First-principles data

Formula & Space group & Functional & Result & measured \\
\hline
BaAu2Bi2 & P4/nmm, #129 & r2SCAN+rVV10 & density 11.03 g/cm³; energy above competing phases 12 meV/atom; cohesive energy 3.55 eV/atom; states at Fermi level 0.40 per eV per atom & - \\
RhAsTe & P2_13, #198 & r2SCAN+rVV10 & density 8.59 g/cm³; energy above competing phases -44 meV/atom; cohesive energy 4.37 eV/atom & RhAsTe (pyrite-type derivative): density 8.66 g/cm³ (298 K, X-ray density) \\